Compound & Space group & Functional & Cell volume per atom [Å³ per atom] \\
\hline
tetragonal CaPtGa$_{6}$ & #123 & r²SCAN & 19 \\
cubic InTaF$_{6}$ & #225 & SevenNet-l3i5 (machine-learned potential) & 25 \\